Computed values

Calculations on the (001) surface of tetragonal ZnMg2O3 (P4/nmm, #129) (12.7 Å thick) with MS1 yield an ionization potential of 4.91 eV. Calculations on orthorhombic Mg2Cu4SiGeSe4S4 (Amm2, #38) with PBEsol yield a mean electron mass of 0.16 electron masses. With MACE-MPA-0 (machine-learned potential), we obtain for C substituting for N (site 2 of 4) in ZrTi2N3 (P-3m1) (1 in 24) a substitution energy of 1.45 eV. With LDA, we obtain for tetragonal Pb4GeTe5 (I4, #79) (remark: doubtful) a hole mass (harmonic mean over directions) of 0.156 m_e.